Calculated properties

## a free-standing (101) film of 8 cation layers cut from polar orthorhombic (Pca21) HfO2, polar axis c, with 3 HF taken up on each face per 36 Å² cell
r2SCAN+rVV10 results
remark: not checked against measurements; includes the effect of the field from its faces' net charge; it may have no barrier to the lower form; only metastable
excess stress per face along the cell's 5.01 Å edge (positive if tensile): -1.02 N/m
excess stress per face perpendicular to the cell's 5.01 Å edge (positive if tensile): -0.48 N/m
magnitude of the shear excess stress per face along the cell's 5.01 Å edge: 0.34 N/m